Simulation summary

According to transition-state theory with Eckart tunneling on CCSD(T)//ωB97X-D3(BJ), the gas-phase abstraction pathway from Si(CH$_{3}$)$_{4}$ + CH$_{3}$ to Si(CH$_{2}$)(CH$_{3}$)$_{3}$ + CH$_{4}$ (remark: this method's rates of abstraction were about tenfold off measurements) has a log10 k at 100 °C (high-pressure limit, k in cm³ molecule⁻¹ s⁻¹) of -18.4, a log10 k at 200 °C (high-pressure limit, k in cm³ molecule⁻¹ s⁻¹) of -17.2, a log10 k at 300 °C (high-pressure limit, k in cm³ molecule⁻¹ s⁻¹) of -16.3 and a log10 k at 400 °C (high-pressure limit, k in cm³ molecule⁻¹ s⁻¹) of -15.7.
According to transition-state theory with Eckart tunneling on PW6B95-D3(BJ)//ωB97X-D3(BJ), the gas-phase protolysis Rh(MeCp)(chd) + HI → Rh(chd)I + MeCpH (MeCpH: 1-methylcyclopentadiene, chd: 1,3-cyclohexadiene) (remark: the same calculation in ωB97M-V missed its lab check on rates) has a log10 k at 100 °C (high-pressure limit, k in cm³ molecule⁻¹ s⁻¹) of -20.6, a log10 k at 200 °C (high-pressure limit, k in cm³ molecule⁻¹ s⁻¹) of -19.2, a log10 k at 300 °C (high-pressure limit, k in cm³ molecule⁻¹ s⁻¹) of -18.2 and a log10 k at 400 °C (high-pressure limit, k in cm³ molecule⁻¹ s⁻¹) of -17.5.
At the transition-state theory with Eckart tunneling on PW6B95-D3(BJ)//ωB97X-D3(BJ) level, gas-phase ligand exchange between TiHCl$_{3}$ and SiH$_{4}$ to form TiH$_{2}$Cl$_{2}$ and SiH$_{3}$Cl (remark: not checked against measurements) shows a log10 k at 100 °C (high-pressure limit, k in cm³ molecule⁻¹ s⁻¹) of -25.9, a log10 k at 200 °C (high-pressure limit, k in cm³ molecule⁻¹ s⁻¹) of -23.3, a log10 k at 300 °C (high-pressure limit, k in cm³ molecule⁻¹ s⁻¹) of -21.6 and a log10 k at 400 °C (high-pressure limit, k in cm³ molecule⁻¹ s⁻¹) of -20.3.
According to transition-state theory with Eckart tunneling on PBE0-D3(BJ)//ωB97X-D3(BJ), the gas-phase protolysis Pt(MeCp)(CH3)2(NH2) + NH3 → Pt(MeCp)(CH3)(NH2)2 + CH4 (remark: the same calculation in ωB97M-V missed its lab check on rates) has a log10 k at 100 °C (high-pressure limit, k in cm³ molecule⁻¹ s⁻¹) of -36.7, a log10 k at 200 °C (high-pressure limit, k in cm³ molecule⁻¹ s⁻¹) of -32.0, a log10 k at 300 °C (high-pressure limit, k in cm³ molecule⁻¹ s⁻¹) of -28.8 and a log10 k at 400 °C (high-pressure limit, k in cm³ molecule⁻¹ s⁻¹) of -26.5.
According to transition-state theory with Eckart tunneling on r2SCAN-D4//ωB97X-D3(BJ), the gas-phase protolysis Mo(N(CH3)2)4 + CH3CH(CH3)OH → Mo(CH3CH(CH3)O)(N(CH3)2)3 + HN(CH3)2 (remark: the same calculation in ωB97M-V missed its lab check on rates) has a log10 k at 100 °C (high-pressure limit, k in cm³ molecule⁻¹ s⁻¹) of -17.0, a log10 k at 200 °C (high-pressure limit, k in cm³ molecule⁻¹ s⁻¹) of -16.8, a log10 k at 300 °C (high-pressure limit, k in cm³ molecule⁻¹ s⁻¹) of -16.6 and a log10 k at 400 °C (high-pressure limit, k in cm³ molecule⁻¹ s⁻¹) of -16.4.
According to transition-state theory with Eckart tunneling on PW6B95-D3(BJ)//ωB97X-D3(BJ), the gas-phase abstraction Ir(ethylcyclopentadienyl)(CO)2 + NH$_{2}$ → Ir(cyclo[C(CHCH$_{3}$)CHCHCHCH])(CO)$_{2}$ + NH$_{3}$ (remark: not checked against measurements) has a log10 k at 100 °C (high-pressure limit, k in cm³ molecule⁻¹ s⁻¹) of -14.8, a log10 k at 200 °C (high-pressure limit, k in cm³ molecule⁻¹ s⁻¹) of -14.5, a log10 k at 300 °C (high-pressure limit, k in cm³ molecule⁻¹ s⁻¹) of -14.3 and a log10 k at 400 °C (high-pressure limit, k in cm³ molecule⁻¹ s⁻¹) of -14.1.
According to transition-state theory with Eckart tunneling on PBE0-D3(BJ)//ωB97X-D3(BJ), the gas-phase ligand exchange SiHF3 + BH3 → SiH2F2 + BH2F (remark: not checked against measurements) has a log10 k at 100 °C (high-pressure limit, k in cm³ molecule⁻¹ s⁻¹) of -20.0, a log10 k at 200 °C (high-pressure limit, k in cm³ molecule⁻¹ s⁻¹) of -18.5, a log10 k at 300 °C (high-pressure limit, k in cm³ molecule⁻¹ s⁻¹) of -17.6 and a log10 k at 400 °C (high-pressure limit, k in cm³ molecule⁻¹ s⁻¹) of -16.9.
At the transition-state theory with Eckart tunneling on PBE0-D3(BJ)//ωB97X-D3(BJ) level, the gas-phase abstraction Mo((CH3)3CN)2(N(CH3)2)2 + CH3 → Mo(CH3C(CH2)(CH3)N)((CH3)3CN)(N(CH3)2)2 + CH4 (remark: not checked against measurements) shows a log10 k at 100 °C (high-pressure limit, k in cm³ molecule⁻¹ s⁻¹) of -17.8, a log10 k at 200 °C (high-pressure limit, k in cm³ molecule⁻¹ s⁻¹) of -17.0, a log10 k at 300 °C (high-pressure limit, k in cm³ molecule⁻¹ s⁻¹) of -16.4 and a log10 k at 400 °C (high-pressure limit, k in cm³ molecule⁻¹ s⁻¹) of -15.9.
According to transition-state theory with Eckart tunneling on r2SCAN-D4//ωB97X-D3(BJ), the gas-phase formation of SiClI$_{2}$CH$_{3}$ and CH$_{4}$ from SiClI(CH$_{3}$)$_{2}$ and HI by protonolysis (remark: the same calculation in ωB97M-V missed its lab check on rates) has a log10 k at 100 °C (high-pressure limit, k in cm³ molecule⁻¹ s⁻¹) of -38.0, a log10 k at 200 °C (high-pressure limit, k in cm³ molecule⁻¹ s⁻¹) of -32.9, a log10 k at 300 °C (high-pressure limit, k in cm³ molecule⁻¹ s⁻¹) of -29.6 and a log10 k at 400 °C (high-pressure limit, k in cm³ molecule⁻¹ s⁻¹) of -27.2.
According to transition-state theory with Eckart tunneling on PW6B95-D3(BJ)//ωB97X-D3(BJ), the gas-phase conversion of Mo(CH$_{2}$CHCH$_{2}$)$_{4}$ to Mo(CH$_{2}$CHCH$_{2}$)$_{3}$(SiH$_{3}$) via silylation by SiH$_{4}$ with release of CH$_{3}$CHCH$_{2}$ (remark: not checked against measurements; part of the path wasn't followed, so the barrier may be higher) has a log10 k at 100 °C (high-pressure limit, k in cm³ molecule⁻¹ s⁻¹) of -27.2, a log10 k at 200 °C (high-pressure limit, k in cm³ molecule⁻¹ s⁻¹) of -24.1, a log10 k at 300 °C (high-pressure limit, k in cm³ molecule⁻¹ s⁻¹) of -22.1 and a log10 k at 400 °C (high-pressure limit, k in cm³ molecule⁻¹ s⁻¹) of -20.6.
According to transition-state theory with Eckart tunneling on PBE0-D3(BJ)//ωB97X-D3(BJ), the gas-phase formation of Pt(CH$_{3}$O)$_{2}$F$_{4}$ and HF from Pt(CH$_{3}$O)F$_{5}$ and CH$_{3}$OH by protonolysis (remark: the same calculation in ωB97M-V missed its lab check on rates; a species has a lower, rearranged form; one step's saddle wasn't found in DFT; overstated, as the saddle lies below the reactants; strong spin-orbit coupling is left out) has a log10 k at 100 °C (high-pressure limit, k in cm³ molecule⁻¹ s⁻¹) of -15.7, a log10 k at 200 °C (high-pressure limit, k in cm³ molecule⁻¹ s⁻¹) of -15.3, a log10 k at 300 °C (high-pressure limit, k in cm³ molecule⁻¹ s⁻¹) of -15.0 and a log10 k at 400 °C (high-pressure limit, k in cm³ molecule⁻¹ s⁻¹) of -14.8.
According to transition-state theory with Eckart tunneling on ωB97M-V//ωB97X-D3(BJ), the gas-phase protolysis ZrF3I + HI → ZrF2I2 + HF (remark: this method missed its lab check on rates) has a log10 k at 100 °C (high-pressure limit, k in cm³ molecule⁻¹ s⁻¹) of -18.9, a log10 k at 200 °C (high-pressure limit, k in cm³ molecule⁻¹ s⁻¹) of -17.7, a log10 k at 300 °C (high-pressure limit, k in cm³ molecule⁻¹ s⁻¹) of -16.9 and a log10 k at 400 °C (high-pressure limit, k in cm³ molecule⁻¹ s⁻¹) of -16.3.